AlH₂Br at Al-terminated ZrAl₃(110) (D0₂₃ phase) by rev-vdW-DF2 => shortest bond from adsorbate Al to surface Al 2.64 Å, shortest bond from adsorbate Al to surface Zr 2.84 Å, shortest bond from adsorbate H to surface Al 1.76 Å, Al-Br bond length within the adsorbate 2.32 Å, Al-H bond length within the adsorbate 1.79 Å
Al(CH₂CHCH₂) on the Al-terminated (100) surface of NiAl by rev-vdW-DF2 (remark: some starts fell apart, so it may be short-lived) => shortest bond from adsorbate Al to surface Al 2.62 Å, shortest bond from adsorbate C to surface Al 2.04 Å, Al-C bond length within the adsorbate 2.37 Å, longest C-H bond length within the adsorbate 1.13 Å, C-C bond length within the adsorbate 1.55 Å